DFT results

LaZnAl (C2/m), (100) surface, 7.6 Å film by DFT-PBEsol -> electron work function 4.1 eV
(10-10)-oriented Pt2PdSn6 surface (P-3m1, #164), 15.7 Å thin film by DFT-r2SCAN -> electron work function 4.5 eV